Within r2SCAN with semicore states, an O atom (bonded to 2 In and 2 Zn at 1.93 to 2.22 Å) in amorphous In-Ga-Zn-O (In:Ga:Zn = 3:2:1) (quenched, defect-free, sample ID 4) (remark: such values missed their lab check; a learned potential made the glass) is found to have a quadrupole coupling C_Q of ¹⁷O of 2.53 MHz.
An O atom (bonded to 1 In, 1 Ga and 2 Zn at 1.86 to 2.15 Å) in amorphous In-Ga-Zn-O (In:Ga:Zn = 1:2:1) (quenched, defect-free, sample ID 5) was studied in LAK on r2SCAN geometries (remark: such values missed their lab check; a learned potential made the glass), where its quadrupole coupling C_Q of ¹⁷O equals -2.82 MHz.
Within r2SCAN, an O atom (bonded to 1 Ga and 3 Zn; 2.44 Å from the defect) at an O vacancy with one H 3.5 Å away (charge -1; as H on metal; the missing O was bonded to 3 In and 1 Zn; the metals nearest to the vacant site are Zn at 1.5 Å, Zn at 1.7 Å, Zn at 1.8 Å, Zn at 2.4 Å and Zn at 3.2 Å) in amorphous InGaZnO$_{4}$ (remark: such values missed their lab check; a learned potential made the glass; metals trap two of the electrons, and in HSE06 such forms are almost never as stable as charge +1; includes a lasting rearrangement of the glass) is found to have a quadrupole coupling C_Q of ¹⁷O of 3.30 MHz and a field-gradient asymmetry η of 0.69.
An O atom (bonded to 2 In, 1 Ga and 1 Zn; 3.88 Å from the defect) at an O vacancy holding two H (charge 0; as two H on metals; the missing O was bonded to 3 Ga and 1 Zn; nearest metals Ga at 1.7 Å, Ga at 2.0 Å, Ga at 2.4 Å, Zn at 2.7 Å and Ga at 3.5 Å) in amorphous In-Ga-Zn oxide (In:Ga:Zn = 1:4:1) was studied in r2SCAN (remark: such values missed their lab check; a learned potential made the glass; the sign means little, as η is near 1), where its quadrupole coupling C_Q of ¹⁷O equals -3.19 MHz and its field-gradient asymmetry η equals 0.90.
An O atom (bonded to 2 In and 2 Zn at 2.00 to 2.21 Å) in amorphous In-Ga-Zn-O (In:Ga:Zn = 2:3:1) (quenched, defect-free, sample ID 5) was studied in r2SCAN with semicore states (remark: such values missed their lab check; a learned potential made the glass), where its quadrupole coupling C_Q of ¹⁷O equals 2.05 MHz.
An O atom (bonded to 2 In and 1 Zn; 2.88 Å from the defect) at interstitial H (charge -1; as H on metal; nearest metals Zn at 1.6 Å, In at 1.9 Å, In at 2.3 Å, Zn at 3.0 Å and Zn at 3.5 Å) in amorphous In-Ga-Zn oxide (In:Ga:Zn = 3:1:1) was studied in r2SCAN (remark: such values missed their lab check; a learned potential made the glass; usually not the lowest form at this charge), where its quadrupole coupling C_Q of ¹⁷O equals 4.24 MHz and its field-gradient asymmetry η equals 0.69.
An O atom (bonded to 3 Ga; 2.42 Å from the defect) at an O vacancy (charge 0; the missing O was bonded to 3 Ga; nearest metals Ga at 1.4 Å, Ga at 1.9 Å, Ga at 2.7 Å, Zn at 3.2 Å and Ga at 3.5 Å) in amorphous Ga-Zn oxide (Ga:Zn = 2:1) was studied in LAK on r2SCAN geometries (remark: such values missed their lab check; a learned potential made the glass), where its quadrupole coupling C_Q of ¹⁷O equals 4.65 MHz.
An O atom (bonded to 2 In and 1 Ga at 1.90 to 2.22 Å) in In-Ga-O in the amorphous phase (In:Ga at. ratio 2:1) (quenched, defect-free, sample ID 8) was studied in LAK on r2SCAN geometries (remark: such values missed their lab check; a learned potential made the glass), where its quadrupole coupling C_Q of ¹⁷O equals 2.62 MHz.
An O atom (bonded to 4 In; 3.59 Å from the defect) at an O vacancy (charge +2; the missing O was bonded to 3 In and 1 Ga; nearest metals Ga at 2.0 Å, In at 2.3 Å, In at 2.7 Å, In at 2.8 Å and In at 3.1 Å) in amorphous In-Ga oxide (In:Ga = 3:1) was studied in r2SCAN (remark: such values missed their lab check; a learned potential made the glass), where its quadrupole coupling C_Q of ¹⁷O equals 2.18 MHz and its field-gradient asymmetry η equals 0.88.
Within LAK on r2SCAN geometries, an O atom (bonded to 2 In and 2 Ga; 3.52 Å from the defect) at an O vacancy with one H 2.7 Å away (charge -1; as H on metal; the missing O was bonded to 1 In and 2 Ga; the metals nearest to the vacant site are Ga at 0.8 Å, In at 2.3 Å, Ga at 2.8 Å, Ga at 3.2 Å and Ga at 3.5 Å) in amorphous In-Ga oxide (In:Ga = 1:2) (remark: such values missed their lab check; a learned potential made the glass; metals trap two of the electrons, and in HSE06 such forms are almost never as stable as charge +1) is found to have a quadrupole coupling C_Q of ¹⁷O of 3.12 MHz.
An O atom (bonded to 1 In and 3 Zn; 2.49 Å from the defect) at an O vacancy with one H 3.0 Å away (charge -1; as H on metal; the missing O was bonded to 1 In and 3 Zn; the metals nearest to the vacant site are Zn at 1.4 Å, Zn at 1.5 Å, In at 2.1 Å, Zn at 2.5 Å and Zn at 3.2 Å) in In-Zn-O in the amorphous phase (In:Zn at. ratio 1:3) was studied in HSE06 on r2SCAN geometries (remark: such values missed their lab check; a learned potential made the glass; it may ionize in a larger cell; metals trap two of the electrons, and in HSE06 such forms are almost never as stable as charge +1; the sign means little, as η is near 1), where its quadrupole coupling C_Q of ¹⁷O equals 1.40 MHz.
Within r2SCAN, an O atom (bonded to 2 Ga and 1 Zn; 2.70 Å from the defect) at an O vacancy with one H 2.9 Å away (charge -1; as H on metal; the missing O was bonded to 3 Ga; the metals nearest to the vacant site are Ga at 1.5 Å, Ga at 1.6 Å, Ga at 2.1 Å, Ga at 3.1 Å and Ga at 3.5 Å) in Ga-Zn-O in the amorphous phase (Ga:Zn at. ratio 5:1) (remark: such values missed their lab check; a learned potential made the glass; metals trap two of the electrons) is found to have a quadrupole coupling C_Q of ¹⁷O of 5.50 MHz and a field-gradient asymmetry η of 0.66.
Within r2SCAN with semicore states, an O atom (bonded to 3 In and 1 Zn at 2.07 to 2.46 Å) in In-Zn-O in the amorphous phase (In:Zn at. ratio 5:1) (quenched, defect-free, sample ID 3) (remark: such values missed their lab check; a learned potential made the glass; the sign means little, as η is near 1) is found to have a quadrupole coupling C_Q of ¹⁷O of -3.08 MHz.
Within LAK on r2SCAN geometries, an O atom (bonded to 4 In; 2.99 Å from the defect) at an O vacancy holding two H (charge +2; as one H on metal and a hydroxyl; the missing O was bonded to 3 In and 1 Zn; nearest metals In at 2.1 Å, In at 2.1 Å, In at 2.6 Å, Zn at 2.9 Å and In at 3.2 Å) in amorphous In-Zn oxide (In:Zn = 2:1) (remark: such values missed their lab check; a learned potential made the glass) is found to have a quadrupole coupling C_Q of ¹⁷O of 1.47 MHz.
Within LAK on r2SCAN geometries, an O atom (bonded to 1 Ga and 3 Zn at 1.87 to 2.06 Å) in amorphous In-Ga-Zn-O (In:Ga:Zn = 1:3:6) (quenched, defect-free, sample ID 7) (remark: such values missed their lab check; a learned potential made the glass) is found to have a quadrupole coupling C_Q of ¹⁷O of -2.27 MHz.
An O atom (bonded to 1 Ga and 2 Zn; 3.88 Å from the defect) at interstitial H (charge -1; as a hydroxyl; nearest metals Zn at 2.2 Å, Zn at 2.5 Å, Ga at 2.7 Å, Ga at 2.8 Å and Ga at 3.0 Å) in Ga-Zn-O in the amorphous phase (Ga:Zn at. ratio 1:1) was studied in LAK on r2SCAN geometries (remark: such values missed their lab check; a learned potential made the glass; metals trap two of the electrons), where its quadrupole coupling C_Q of ¹⁷O equals -3.02 MHz.
An O atom (bonded to 3 Ga; 2.70 Å from the defect) at interstitial H (charge -1; as H on metal; nearest metals Ga at 1.5 Å, Ga at 2.6 Å, Ga at 2.6 Å, Ga at 2.7 Å and Ga at 3.4 Å) in amorphous Ga$_{2}$O$_{3}$ was studied in r2SCAN (remark: such values missed their lab check; a learned potential made the glass; usually not the lowest form at this charge), where its quadrupole coupling C_Q of ¹⁷O equals 4.01 MHz and its field-gradient asymmetry η equals 0.59.
Within LAK on r2SCAN geometries, an O atom (bonded to 1 In and 2 Ga; 2.89 Å from the defect) at an O vacancy holding one H (charge -1; as H on metal; the missing O was bonded to 3 In and 1 Ga; nearest metals Ga at 1.5 Å, In at 2.4 Å, In at 2.4 Å, In at 2.5 Å and Ga at 3.6 Å) in amorphous In-Ga oxide (In:Ga = 1:1) (remark: such values missed their lab check; a learned potential made the glass; it may ionize in a larger cell; metals trap two of the electrons, and in HSE06 such forms are almost never as stable as charge +1) is found to have a quadrupole coupling C_Q of ¹⁷O of 4.32 MHz.
Within LAK on r2SCAN geometries, an O atom (bonded to 1 In and 2 Ga at 1.82 to 2.05 Å) in In-Ga-O in the amorphous phase (In:Ga at. ratio 1:5) (quenched, defect-free, sample ID 6) (remark: such values missed their lab check; a learned potential made the glass) is found to have a quadrupole coupling C_Q of ¹⁷O of 4.92 MHz.
Within HSE06 on r2SCAN geometries, an O atom (bonded to 4 Zn; 3.20 Å from the defect) at an O vacancy (charge 0; the missing O was bonded to 1 Ga and 3 Zn; nearest metals Zn at 1.6 Å, Ga at 1.6 Å, Zn at 2.4 Å, Zn at 2.4 Å and Ga at 3.2 Å) in Ga-Zn-O in the amorphous phase (Ga:Zn at. ratio 1:5) (remark: such values missed their lab check; a learned potential made the glass) is found to have a quadrupole coupling C_Q of ¹⁷O of -2.06 MHz.
Within r2SCAN with semicore states, an O atom (bonded to 2 Ga and 2 Zn at 1.90 to 2.09 Å) in Ga-Zn-O in the amorphous phase (Ga:Zn at. ratio 1:2) (quenched, defect-free, sample ID 4) (remark: such values missed their lab check; a learned potential made the glass) is found to have a quadrupole coupling C_Q of ¹⁷O of 2.50 MHz.
An O atom (bonded to 1 In and 3 Zn at 1.93 to 2.21 Å) in amorphous In-Ga-Zn-O (In:Ga:Zn = 2:1:3) (quenched, defect-free, sample ID 6) was studied in r2SCAN with semicore states (remark: such values missed their lab check; a learned potential made the glass), where its quadrupole coupling C_Q of ¹⁷O equals 3.84 MHz.